Crystal; System; Functional; Remark; Mean polar displacement Δ_Zr along a [Å]; Mean Zr polar displacement ⟨ub⟩ [Å]; Mean polar displacement Δ_Zr along c [Å]
perovskite SrZrO3 with 1 Zn for Sr in 8 formula units; stress-free, space group Pm, pseudocubic axes a ≤ b ≤ c; r2SCAN+rVV10; "not checked against measurements; includes local shifts around the defects"; 0.026; 0.000; 0.060
perovskite (SrZrO3)_8 cell with Zr occupying 1 of the Sr positions and 1 more left vacant; lowest arrangement found, stress-free, space group Pmm2, pseudocubic axes a ≤ b ≤ c; DFT (LDA); "not checked against measurements; includes local shifts around the defects"; 0.000; 0.000; 0.094